Calculated properties

α-cristobalite SiO2(101) with 4.9 single silanols per nm², reaction O-H* + SnEt4 → O-SnEt3* + C2H6 (first ligand exchange), 1.63 nm² cell by r2SCAN+rVV10 → zero-point correction to the barrier height measured from the adsorbed reactants -0.11 eV, zero-point energy of the transition state relative to that of the isolated reactants -0.11 eV, ZPE correction to the pre-reaction adsorption energy 0.00 eV, ΔZPVE from isolated reactants to isolated products -0.01 eV